PBEsol+D3(BJ) predicts that Ga2SiS(110) surface (I-42d, no. 122) (7.8 Å thick) (remark: doubtful: it includes the strain energy of another functional's geometry) has a γ_surf of 0.98 J/m2.
WC predicts that the (010) surface of Au3Cu2In (Cmmm) (6.5 Å film) (remark: doubtful: it includes the strain energy of another functional's geometry) has a γ_surf of 1.06 J/m2.
r²SCAN+SOC predicts that Pt7Ag5(100) surface (P2/m, no. 10) (17.8 Å thick) (remark: doubtful: it includes the strain energy of another functional's geometry) has a γ_surf of 1.74 J/m2.
r²SCAN+SOC predicts that BaIr2In5(100) surface (Immm, no. 71) (10.9 Å thick) (remark: doubtful: it includes the strain energy of another functional's geometry) has a γ_surf of 0.93 J/m2.
HSE12s gives GdGa2(11-20) surface (P6/mmm, no. 191) (4.2 Å thick) (remark: doubtful: it includes the strain energy of another functional's geometry) a γ_surf of 1.34 J/m2.
HSE12s predicts that full-Heusler Sr2AuBi(110) surface (11.1 Å thick) (remark: doubtful: it includes the strain energy of another functional's geometry) has a γ_surf of 0.52 J/m2.
DFT (r2SCAN) predicts that the (001) surface of RhAl8 (I4/mmm) (7.9 Å film) has a γ_surf of 1.21 J/m2.
DFT-PBEsol predicts that RbAgH2Br4(010) surface (I222, no. 23) (4.0 Å thick) has a γ_surf of 0.07 J/m2.
MS1 predicts that BaSr2CrF8(110) surface (P-1, no. 2) (10.6 Å thick) (remark: doubtful: it includes the strain energy of another functional's geometry) has a γ_surf of 0.30 J/m2.
hybrid DFT (HSE06) predicts that IrCo2Ni(11-20) surface (P-6m2, no. 187) (3.9 Å thick) (remark: doubtful: it includes the strain energy of another functional's geometry) has a γ_surf of 2.03 J/m2.
EAM (force field) gives MgTiNi(100) surface (P4/nmm, no. 129) (7.5 Å thick) a γ_surf of 1.11 J/m2.
DFT-PBEsol gives TiAgIn(11-20) surface (P63/mmc, no. 194) (4.6 Å thick) a γ_surf of 1.11 J/m2.